[transition-state theory on rev-vdW-DF2//r2SCAN+rVV10] α-cristobalite SiO2(101) with 4.9 single silanols per nm², reaction O-Si(nPr)(OMe)2* + H → O-Si(nPr)(OMe)* + MeOH (ligand's removal by a hydrogen atom; following O-H* + Si(nPr)(OMe)3 → O-Si(nPr)(OMe)2* + MeOH; the grafted Si is bonded to one O of the surface), 1.63 nm² cell (remark: not checked against measurements): log10 of the rate of crossing the barrier in s⁻¹ (from the gas at 1 Torr, per free site, 100 °C) = -8.3, log10 of the rate of crossing the barrier in s⁻¹ (from the gas at 1 Torr, per free site, 200 °C) = -5.5, log10 of the rate of crossing the barrier in s⁻¹ (from the gas at 1 Torr, per free site, 300 °C) = -3.6, log10 of the rate of crossing the barrier in s⁻¹ (from the gas at 1 Torr, per free site, 400 °C) = -2.4
[transition-state theory on rev-vdW-DF2//r2SCAN+rVV10] clean Si(111)-(2×2) with adatoms, reaction SnH4(g) → SnH3* + H* (dissociative adsorption; SnH3 goes to the Si adatom and H to the Si rest atom) at an adatom and the nearest rest atom (bare Si and bare Si), 1.54 nm² surface cell (remark: r2SCAN+rVV10 missed its lab check on barriers; a barrierless path may exist; a lower path may exist): log10 of the rate of crossing the barrier in s⁻¹ (from the gas at 1 Torr, per free site, 400 °C) = 3.2, log10 of the rate of crossing the barrier in s⁻¹ (from the gas at 1 Torr, per free site, 600 °C) = 3.0, log10 of the rate of crossing the barrier in s⁻¹ (from the gas at 1 Torr, per free site, 800 °C) = 3.0, log10 of the rate of crossing the barrier in s⁻¹ (from the gas at 1 Torr, per free site, 1000 °C) = 3.0, log10 of the rate constant of crossing the barrier in s⁻¹ (from the adsorbed state, 400 °C) = 10.6, log10 of the rate constant of crossing the barrier in s⁻¹ (from the adsorbed state, 600 °C) = 10.7
[transition-state theory on HSE06-D3(BJ)//r2SCAN+rVV10] otherwise H-terminated Si(001)-(2×1) with rebonded SB steps, reaction SiH3CH3(g) → SiH2CH3* + H* (dissociative adsorption) at two neighbouring rebonded atoms at a step's foot (bare Ge and bare Ge), 4.73 nm² surface cell (remark: r2SCAN+rVV10 missed its lab check on barriers): log10 of the rate of crossing the barrier in s⁻¹ (from the gas at 1 Torr, per free site, 400 °C) = 4.4, log10 of the rate of crossing the barrier in s⁻¹ (from the gas at 1 Torr, per free site, 600 °C) = 3.9, log10 of the rate of crossing the barrier in s⁻¹ (from the gas at 1 Torr, per free site, 800 °C) = 3.7, log10 of the rate of crossing the barrier in s⁻¹ (from the gas at 1 Torr, per free site, 1000 °C) = 3.5, log10 of the rate constant of crossing the barrier in s⁻¹ (from the adsorbed state, 400 °C) = 10.6, log10 of the rate constant of crossing the barrier in s⁻¹ (from the adsorbed state, 600 °C) = 11.0